First-principles data

Ag2MgSiSe3S (Cm, no. 8), H_i defect, in the growth limit that most favours this defect; r2SCAN with HSE06 band edges; formation energy with Fermi level at valence band top (charge +1) 0.72 eV; formation energy with Fermi level at valence band top (charge 0) 2.58 eV; formation energy with Fermi level at valence band top (charge -1) 2.93 eV